Calculated properties

- Sc₂ZrZn in P4/mmm, #123, Sc_Zr (q = 0) center, 32-atom simulation cell: TM N(E) within ~0.4 eV of E_F 1.056 states/eV per atom
- Sr₃CaPd₄Ag₄ in Pmm2, #25: r²SCAN N(E) within ~0.4 eV of E_F 0.328 states/eV per atom, G_Hill 27.62 GPa, E_Hill 73.59 GPa, ΔE_mix vs. Imma CaPdAg and Imma SrPdAg 1.599 meV per atom, Voigt-Reuss-Hill Poisson ratio ν_VRH 0.332, longitudinal wave speed c_L in a polycrystal 3.825 km/s
- Mg₃RuPd₂Sn₃ in P-62m, #189, Bi_Sn center, site fraction 1/9: GGA-PBEsol N(E) within ~0.4 eV of E_F 0.406 states/eV per atom
- YPtP in P-6m2, Hf substituting for Y, 1 in 12: rMS-RPBEl N(E) within ~0.4 eV of E_F 0.362 states/eV per atom
- Hf₄InN₃ in P6₃/mmc, #194: OFR2 N(E) within ~0.4 eV of E_F 0.243 states/eV per atom
- LaScNi2Sn2 in P-3m1, As substituting for Sn, 25% As: r²SCAN N(E) within ~0.4 eV of E_F 0.533 states/eV per atom
- MnPt7 in I4/mmm, neutral Pt vacancy (site 1 of 3), 32-atom cell: GGA-PBEsol N(E) within ~0.4 eV of E_F 1.071 states/eV per atom, spin polarization near E_F -0.16 %, maximum local spin moment 3.882 μ_B
- NbCrPt₆ in P4/mmm, #123: mBEEF N(E) within ~0.4 eV of E_F 0.655 states/eV per atom, spin polarization near E_F 42.97 %, maximum local spin moment 3.558 μ_B
- Y₂Ru₃CoSi₄ in P-4m2, #115: HSE03 N(E) within ~0.4 eV of E_F 0.364 states/eV per atom
- ordered Sn₀.₂₅Ge₀.₇₅ in Cm, #8, P_Ge center (site 4 of 12), site fraction 1/36: GGA-PBEsol N(E) within ~0.4 eV of E_F 0.133 states/eV per atom
- Hf₂MoGa₅ in I4/mmm, #139, Ga_Hf (q = 0) center, 32-atom simulation cell: r²SCAN N(E) within ~0.4 eV of E_F 0.437 states/eV per atom
- SrMo₂Si₂C in P4/mmm, #123, O_C center, site fraction 1/4: vdW-DF3-opt2 N(E) within ~0.4 eV of E_F 0.539 states/eV per atom
- AlB2-type MgB₂, P_B center, site fraction 1/48: HSE N(E) within ~0.4 eV of E_F 0.174 states/eV per atom
- VPt12Au3 in P4/mmm: HSE N(E) within ~0.4 eV of E_F 0.750 states/eV per atom
- La₃Co₂Ni₄ in C2/m, #12, Y_La center (site 2 of 2), site fraction 1/9: GAM N(E) within ~0.4 eV of E_F 0.979 states/eV per atom
- CaNiN in P42/mmc: TM N(E) within ~0.4 eV of E_F 0.483 states/eV per atom
- HfNi₂Si₂ in I4/mmm, #139, Cd_Ni center, site fraction 1/10: r²SCAN N(E) within ~0.4 eV of E_F 0.437 states/eV per atom
- AuSn₃ in C2, #5, V_Au (q = 0) center (site 3 of 3), 32-atom simulation cell: HSE N(E) within ~0.4 eV of E_F 0.386 states/eV per atom
- CoPtAl₂ in P2₁, #4: HSEsol N(E) within ~0.4 eV of E_F 0.194 states/eV per atom, spin polarization near E_F -22.85 %, maximum local spin moment 1.444 μ_B, ΔE_mix vs. P213 PtAl and P213 CoAl -120.9 meV per atom
- Hf₃Nb₂Mo₃C₄ in P3m1, #156, Ta_Nb center (next to 3 Hf, 3 Mo and 6 Nb), 16.7% Ta-doped: r²SCAN N(E) within ~0.4 eV of E_F 0.674 states/eV per atom
- ErPdAsP in P4/nmm, #129: r²SCAN N(E) within ~0.4 eV of E_F 0.857 states/eV per atom, spin polarization near E_F -25.40 %, maximum local spin moment 2.842 μ_B
- MnV3Cr3Ru in Pmmm: r²SCAN (remark: doubtful: a missing or small moment may come from starting with too little spin, or none) N(E) within ~0.4 eV of E_F 0.667 states/eV per atom, G_Hill 124.8 GPa, E_Hill 322.9 GPa
- Y₃Zr₂N₄ in P-3m1, #164: HSE03 N(E) within ~0.4 eV of E_F 0.337 states/eV per atom
- Ir₂PdZn₄ in I4/mmm, #139, Pt_Pd center, site fraction 1/4: HSE N(E) within ~0.4 eV of E_F 0.153 states/eV per atom